We ran r2SCAN on HSE06 geometries on Al on Si's site next to B on Si's site in diamond cubic Si [Fd-3m] (charge -1, spin 1/2, about C3v symmetry, nucleus: Si with 3 Si at 2.34 to 2.37 Å and 1 Al at 2.46 Å, 3.99 Å from the atom with the most spin, mean of 3 alike) (remark: probably depends on the cell's size) and found that its atomic spin population (Voronoi partitioning) is 0.015 electrons.
We ran r2SCAN on HSE06 geometries on V_Hf in monoclinic hafnium(IV) oxide [P21/c] (charge -1, spin 1/2, about C1 symmetry, nucleus: Hf with 7 O at 1.91 to 2.73 Å, 2.73 Å from the atom with the most spin) (remark: the state is in doubt) and found that its atomic spin population (Voronoi partitioning) is -0.005 electrons.
We ran r2SCAN on HSE06 geometries on the (B_C + B_C) complex in 4H-carborundum (4H polytype, charge +1, spin 1/2, on the quasi-cubic site of C and the quasi-cubic site of C, about C1 symmetry, nucleus: C with 4 Si at 1.88 to 1.90 Å, 3.24 Å from the atom with the most spin) (remark: probably depends on the cell's size) and found that its atomic spin population (Voronoi partitioning) is 0.038 electrons.